First-principles data

Q: What does PET-OMAD-S (machine-learned potential) give for Cs4CdSc2Cl12 (R-3m)?
A: The shear modulus (Hill average) is 9.59 GPa, the Young's modulus (Hill average) is 24.35 GPa, the elastic constant C11 is 35.25 GPa, the elastic constant C12 is 12.21 GPa, the elastic constant C13 is 9.59 GPa and the elastic constant C33 is 27.09 GPa.

Q: What does LDA give for NaLaSn2O6 (P4/mmm) (remark: doubtful: it includes the strain energy of another functional's geometry)?
A: The formation energy is -2.42 eV/atom.

Q: What does LAK give for Ru2NiGeSi2 (P4/mmm) (remark: doubtful: it includes the strain energy of another functional's geometry)?
A: The formation energy is -0.29 eV/atom.

Q: What does r²SCAN give for Ta7Li6 (R-3m) (fixed Ta7Cu6 cell)?
A: The mean distance to the nearest neighbour is 2.503 Å and the mean distance from the Li site to its 12 nearest neighbours is 2.717 Å.

Task: estimate the PET-OMat-S (machine-learned potential) result for CeSF (P4/nmm) (biaxial ε_∥ = -0.75%, (001) plane).
Answer: energy relative to the unstrained cell 0.907 meV/atom and mean in-plane stress, positive in tension -1.075 GPa

Task: estimate the r²SCAN result for ordered KIn0.5Ga0.5Sb (Cm).
Answer: shear modulus (Hill average) 9.41 GPa, Young's modulus (Hill average) 24.86 GPa, Poisson's ratio (Hill average) 0.321, longitudinal speed of sound in a polycrystal 2.962 km/s and transverse speed of sound in a polycrystal 1.522 km/s

Q: What does r2SCAN-L give for K2AcBiTe4 (P2/m)?
A: The calculated band gap is 1.63 eV.

Q: What does PBE0 give for MgGaSiN3 (Cc) (biaxial ε_∥ = -1%, (001) plane)?
A: The calculated smallest direct gap is 5.993 eV.